Calculated properties

Sc in place of one Si atom 5.1 Å below the Si-terminated C49-TiSi2(021) surface, axes a < c < b / RPBE on rescaled rev-vdW-DF2 geometries (remark: the same calculation in rev-vdW-DF2 missed its lab check on pure metals; the real surface would probably be partly covered by its own adatoms) / substitution energy (Sc taken from solid Sc, Si returned to solid Si) 1.39 eV